We ran MACE-MPA-0 (machine-learned potential) on the (010) facet of Zr4CN3 (C2/m, #12) (thickness t = 6.4 Å) and found that its surface energy is 2.44 J/m^2.

When the (110) facet of TiVSi4 (F222, #22) (thickness t = 6.0 Å) is calculated with AM05 (remark: doubtful: it includes the strain energy of another functional's geometry), the surface energy is 2.79 J/m^2.

We ran PET-OMat-S (machine-learned potential) on the (10-10) facet of dhcp cobalt metal (thickness t = 6.5 Å) and found that its surface energy is 2.28 J/m^2. Measurements on Co (Fm-3m) find a mean surface energy of 1.95 J/m² (solid-vapour, near melting point).

When the (001) facet of molybdenum tetraphosphide (C2/c, #15) (thickness t = 10.8 Å) is calculated with DFT-PBEsol, the surface energy is 1.17 J/m^2.

We ran PET-OMat-S (machine-learned potential) on the (11-20) facet of Si3CGe2 (P3m1, #156) (thickness t = 5.4 Å) and found that its surface energy is 0.69 J/m^2.

When the (11-20) facet of PdAg3 (P-6m2, #187) (thickness t = 8.5 Å) is calculated with EAM (force field), the surface energy is 1.20 J/m^2.

We ran rigid-ion Morse (force field) on the (001) facet of scheelite zirconium orthogermanate (thickness t = 10.5 Å) and found that its surface energy is 1.44 J/m^2.

We ran DFT-PBEsol on the (11-20) surface of InBP2 (R3m) (7.4 Å film) (remark: doubtful: it includes the strain energy of another functional's geometry) and found that its surface energy is 0.26 J/m^2.

We ran DFT-PBEsol on the (11-20) facet of MgCdTe2 (R3m, #160) (thickness t = 9.3 Å) and found that its surface energy is 0.34 J/m^2.

When the (010) facet of zirconium titanate (P2_12_12, #18) (thickness t = 10.3 Å) is calculated with DFT-PBE, the surface energy is 0.97 J/m^2.

We ran PBE+D3(BJ) on the (11-20) facet of MgZnO2 (R3m, #160) (thickness t = 4.9 Å) (remark: doubtful: it includes the strain energy of another functional's geometry) and found that its surface energy is 1.66 J/m^2.

We ran DFT-PBEsol on the (101) facet of tetrataenite (NiFe) (thickness t = 12.1 Å) and found that its surface energy is 2.52 J/m^2.

We ran DFT-PBE on the (010) surface of Ga2AlP2As (Cm) (7.8 Å film) (remark: doubtful: it includes the strain energy of another functional's geometry) and found that its surface energy is 0.72 J/m^2.

We ran DFT-PBEsol on the (10-10) facet of CoAgSb2 (P-3m1, #164) (thickness t = 13.9 Å) (remark: doubtful: it includes the strain energy of another functional's geometry) and found that its surface energy is 0.96 J/m^2.

We ran DFT-PBE on the (11-20) facet of GaAl2SbAs2 (P3m1, #156) (thickness t = 4.2 Å) and found that its surface energy is 0.44 J/m^2.

We ran DFT-PBE on the (010) surface of SnSiO4 (Cmmm) (9.8 Å film) and found that its surface energy is 1.13 J/m^2.

We ran DFT-PBEsol on the (010) facet of nickel monosilicide (Pmmn, #59) (thickness t = 14.6 Å) and found that its surface energy is 1.91 J/m^2.

When the (100) facet of TiVO4 (Cmmm, #65) (thickness t = 13.0 Å) is calculated with AM05 (remark: doubtful: it includes the strain energy of another functional's geometry), the surface energy is 0.47 J/m^2.

We ran RPBE+D3 on the (10-10) facet of silver monochloride (P6_3mc, #186) (thickness t = 7.3 Å) (remark: doubtful: it includes the strain energy of another functional's geometry) and found that its surface energy is 0.28 J/m^2.

We ran SevenNet-l3i5 (machine-learned potential) on the (11-20) surface of CuTiO2 (R-3m) (7.3 Å film) and found that its surface energy is 0.93 J/m^2.

We ran PET-OMat-S (machine-learned potential) on the (111) surface of L12 AuPd3 (Pm-3m) (9.1 Å film) and found that its surface energy is 1.20 J/m^2.

We ran PET-OMat-S (machine-learned potential) on the (11-20) facet of HfMoN2 (P-6m2, #187) (thickness t = 9.0 Å) and found that its surface energy is 1.02 J/m^2.

When the (001) surface of Ni3Sn2Sb2 (C2/m) (15.4 Å film) is calculated with PET-OMat-S (machine-learned potential), the surface energy is 0.68 J/m^2.

We ran SevenNet-0 (machine-learned potential) on the (001) facet of rock-salt barium monoselenide (thickness t = 16.7 Å) and found that its surface energy is 0.24 J/m^2.